DFT results

With HSE06, we obtain for OsAs4 [C2/m] a calculated bandgap energy of 0.57 eV.
Calculations on chalcopyrite CdSnP2 [I-42d] with Boltzmann equation in r2SCAN+rVV10 yield a coherence fraction κC/(κP + κC) at 300 K from r2SCAN BTE calculations of 0.60 %, an anisotropy factor κ_lat(max)/κ_lat(min) at T = 300 K from the BTE with the r2SCAN meta-GGA of 1.01, a r2SCAN BTE phonon thermal conductivity κph in the direction of poorest heat conduction at 300 K of 16.82 W m-1 K-1, a mean phonon Γ/ω at 300 K (r2SCAN BTE) of 0.48 % and a κl,avg (300 K, phonon BTE, r2SCAN) of 16.87 W m-1 K-1. Experiment gives it a thermal conductivity of 14 W/(m K) (chalcopyrite, 300 K).
With r2SCAN+rVV10, we obtain for Ag2InBSe4 [I-4] a V/N of 23.1 Å3/atom.
With r2SCAN+rVV10, we obtain for Hf2InP [P63/mmc] a V/N of 20.3 Å3/atom.